Calculated properties

Formula; Symmetry; Case; Theory; Surface energy γ [J/m^2]
Sc3V7C8 (110) surface; I4/m; -; DFT (r2SCAN); 2.15
Hf7Ti2Ge2N8 (0001) surface; P-6m2; -; DFT (r2SCAN); 1.20
CaSi4O9; P21/c; (010) surface; DFT (r2SCAN); 0.53
LuPd7 (100) surface; Fm-3m; -; DFT (r2SCAN); 1.69